Simulation summary

crystal, functional, ε_s, experimental value
tetragonal PbTiO₃, DFT (r2SCAN), 40, "static permittivity 200 (tetragonal perovskite, 298 K)"